Compound & Symmetry & Case & Method & Mean distance from Ti to its 3 nearest neighbours [Å] & Mean distance from Hf to its 3 nearest neighbours [Å] \\
\hline
HfTiZnN & P2/c & 2:2 superlattice & r²SCAN & 2.110 & 2.207 \\